Simulation summary

Within r²SCAN, chalcopyrite zinc silicon diphosphide [#122] is found to have a κ_L along the highest-κ direction at 300 K (r2SCAN, BTE) of 27.84 W/(m·K) and a κ_L(isotopically pure)/κ_L(natural) − 1 (r2SCAN, 300 K) of 3.5 %.
Within r²SCAN, Cd₄OS₃ [#31] is found to have a κ_L along the highest-κ direction at 300 K (r2SCAN, BTE) of 5.90 W/(m·K).
Within r2SCAN+rVV10, HgGaSbTe [#31] (temperature: 300, grain: 20) (remark: without scattering by electrons) is found to have a κ_L along the highest-κ direction at 300 K (r2SCAN, BTE) of 1.66 W/(m·K), a r2SCAN-BTE orientationally averaged lattice thermal conductivity at 300 K in the isotopically pure limit of 1.09 W/(m·K), a BTE-calculated LTC along the a axis at 300 K using r2SCAN of 1.66 W/(m·K), a b-axis lattice thermal conductivity at 300 K from the Boltzmann transport equation with r2SCAN of 0.62 W/(m·K) and a lattice thermal conductivity along [001] at 300 K obtained by solving the BTE with r2SCAN force constants of 0.94 W/(m·K).
Within r²SCAN, GaGeO₃ [#162] is found to have a κ_L along the highest-κ direction at 300 K (r2SCAN, BTE) of 43.47 W/(m·K).